Simulation summary

| Formula | System | Theory | Remark | Result |
|---|---|---|---|---|
| cyclo[C(CHC)CHCHCHCHCH] adsorbed on Mo(111) | - | optB88-vdW//rev-vdW-DF2 | the same calculation in rev-vdW-DF2 missed its lab check | reaction energy of formation from gaseous CH4 and gaseous H2 6.38 eV |
| beta-Si3N4 | As on the N site, on the N site with 3 Si neighbours at a mean 1.74 Å, net spin 1 μB at charge -3 and 0 μB at charge -4 | HSE06 | it has rearranged away from the named sites; one charge is never the lowest (negative U); an unsure charge correction | (3-/4-) CTL above the VBM 4.98 eV; (3-/4-) CTL below the CBM 0.79 eV |
| c-Si | Zn-Ge pair (Zn_{Si}–Ge_{Si}), charge 0, spin 1, about Cs symmetry, nucleus: Si with 3 Si at 2.35 to 2.36 Å and 1 Ge at 2.40 Å, 2.4 Å from the atom with the most spin, mean of 2 alike | r2SCAN on HSE06 geometries | the ground state is unsure | atomic spin population (Voronoi partitioning) 0.041 electrons |
| amorphous Ga-Zn oxide (Ga:Zn = 1:5) | O atom (neighbours Ga at 1.81 Å (which has 4 O), Zn at 1.91 Å (3 O), Zn at 1.95 Å (4 O); 5.72 Å from the defect) at an O vacancy holding one H (charge 0; as H on metal; the missing O was bonded to 4 Zn; nearest metals Zn at 1.8 Å, Zn at 1.8 Å, Zn at 2.2 Å, Zn at 2.7 Å and Zn at 3.3 Å) | r2SCAN | not checked against measurements; a learned potential made the glass; it may ionize in a larger cell; this form is never the stable one in HSE06 | isotropic hyperfine interaction constant of the ¹⁷O nucleus -16.7 MHz; smallest-magnitude principal component of the oxygen-17 hyperfine interaction -9.0 MHz; principal ¹⁷O HFCC (middle in magnitude) -9.1 MHz; ¹⁷O hyperfine coupling Azz (largest-magnitude principal value) -32.0 MHz |
| underdense amorphous InGaZnO4 of density 5.53 g/cm³ | O atom (bonded to 1 In, 1 Ga and 1 Zn at 1.87 to 2.03 Å), defect-free, quenched sample 1 | r2SCAN | such values missed their lab check; a learned potential made the glass | oxygen-17 quadrupolar coupling C_Q 4.01 MHz; electric-field-gradient (EFG) asymmetry η 0.57 |
| reaction between surface-bound Ta(NH2)Cl3 and one hydrogen adatom to give Ta(NH2)Cl2 and HCl, both adsorbed, on the N-terminated (10-11) face of epsilon-phase TaN | - | rev-vdW-DF2 | the saddle is mainly another motion than the bond's breaking; a reactant or product has no intact minimum | transition-state Ta–Cl bond length for the bond being broken 3.79 angstrom; dTS(Cl-H), forming bond 1.36 angstrom; imaginary frequency of the transition state (magnitude, rigid slab) 29 cm⁻¹; net Bader charge on the adsorbate in the activated complex -0.35 e; ΔZPE‡ (forward) -0.01 eV |
| bare (110) face of NiAl | C atom (in C5O5W; bonded to O and W; one of 4 alike) of reacted W(CO)6 (split into C5O5W (on Al and Ni) and CO (on Ni)), coverage 1.08 per nm² | RPBE ΔSCF on r2SCAN+rVV10 geometries | its lab check passed, but had no case like this; other products may be lower | C 1s XPS peak position on a Fermi-referenced binding-energy scale calibrated with one measured line 285.83 eV |
| free-standing rock-salt (Fm-3m) AlN(110) slab with 7 cation layers | bare | HSE06 on r2SCAN+rVV10 geometries | not checked against measurements | specific surface energy (mean of both faces) 3.5 J/m^2; total energy with respect to the bulk wurtzite structure (space group P63mc) 1037.8 meV per cation; energy of the crystal that it was cut from relative to the bulk wurtzite (P63mc) phase 313.3 meV per cation; vacuum-level difference ΔE_vac between the two sides (absolute value) 0.02 eV |